Computed values

crystal & symmetry & method & result \\
\hline
CdZnSb2 & P212121 & r2SCAN+rVV10 & calculated min. direct gap 0.50 eV \\
Ag2MgSiTe4 & I-4 & r²SCAN & enthalpy of formation -0.34 eV per atom \\
CrAlSi & I4mm & r²SCAN & cell volume per atom 12.7 Å3/atom \\
copper(I) arsenide & I$\bar{4}$3d & r²SCAN & orientationally averaged coefficient of linear thermal expansion α$_L$ at 300 K from fully quasiharmonic r²SCAN calculations 20.3 ppm/K; percentage of the positive CTE contribution offset by negative-Grüneisen modes at 300 K (r2SCAN) 0.00 % \\